Crystal, Space group, System, Functional, Adsorption energy of NH3 by r2SCAN [eV], Adsorption energy of H2O less that of NH3 by r2SCAN [eV]
rhombohedral Ti2MoReRh2C3, R3m, (0001)-oriented surface, r2SCAN, -1.10, 0.51